Task: estimate the DFT (LDA) result for a neutral nitrogen antisite on the carbon site in trigonal C1 Mg2 N1 Zr4 [P3̄m1, trigonal] (32-site supercell).
Answer: average DOS within approximately ±0.4 eV of the Fermi level 0.659 states/eV per atom

Task: estimate the DFT (r2SCAN) result for a (100)-oriented film of H4 Ni1 Rb2 (about 9 Å thick, orientation given in the ordered crystal's axes, with fluorine in place of the outermost hydrogen).
Answer: ionization potential 4.1 eV